First-principles data

CuZnBeBS<sub>4</sub> (I-4, no. 82), without spin polarization by DFT (PBE) → calculated least direct gap 2.24 eV
LuHf3N5 (Cm) by HSE06 hybrid DFT → calculated least direct gap 2.85 eV
orthorhombic LiBH<sub>4</sub> by r2SCAN meta-GGA → calculated least direct gap 7.62 eV
plumboselite (Pb<sub>3</sub>O<sub>2</sub>(SeO<sub>3</sub>)) (Cmc2<sub>1</sub>, no. 36) by HSE06 hybrid DFT → calculated least direct gap 3.58 eV
NaRhS2 (R-3m) by r2SCANh → calculated least direct gap 2.06 eV, density 4.50 g/cm³
LiNdO2 (P-4m2) by HSE06 hybrid DFT (remark: 4f levels left out) → calculated least direct gap 5.41 eV
double perovskite Ba<sub>2</sub>InTaO<sub>6</sub> by r2SCANh → calculated least direct gap 5.74 eV, density 7.78 g/cm³, energy above competing phases -75 meV/atom
RbFeCl3 (C2/c) by r2SCAN+U → calculated least direct gap 3.04 eV